compound	space group	case	method	remark	electron affinity [eV]
InCrO3	Pnma	(001) surface, 5.2 Å film	LDA+U	not the ground state	4.96
WSSe	Pm, No. 6	freestanding sheet, 1L nanosheet	DFT (LDA)	-	4.16
orthorhombic antiperovskite Ba₃GeO (100) surface	-	t_film = 15.1 Å	DFT (PBEsol)	-	1.66
Sb₆S₃Se₂Te₄	Cm, No. 8	freestanding sheet, 1L nanosheet	vdW-DF3-opt1	doubtful	4.61
Cd₄SnS₄Se (112̄0) surface	R3m, No. 160	t_film = 3.9 Å	hybrid DFT (HSE06)	-	3.35
Sr₃Si₂As₄ (001) surface	C2/c, No. 15	t_film = 12.4 Å	mBEEF	-	2.93
EuZnSbF	-	(100) surface slab, thickness ~8 Å, Bi replacing the outermost Sb atoms	hybrid DFT (HSE06)	doubtful	2.67
ScTeI	P3m1, No. 156	freestanding sheet, 4 layers thick	HSE06+D3(BJ)	doubtful	3.27
ordered Ba₀.₅Sr₀.₅ZnSn (112̄0) surface	P3̄m1, No. 164	t_film = 4.6 Å	hybrid DFT (HSE06)	-	2.57
ordered MoS₀.₅SeTe₀.₅	-	freestanding sheet	hybrid DFT (HSE06)	doubtful	3.48
ordered In₀.₅Ga₀.₅As₀.₇₅Sb₀.₂₅ (010) surface	Cm, No. 8	t_film = 6.3 Å	HSEsol	-	4.55
GaAlBAs₃ (010) surface	Cm, No. 8	t_film = 7.5 Å	r2SCAN+rVV10	-	4.45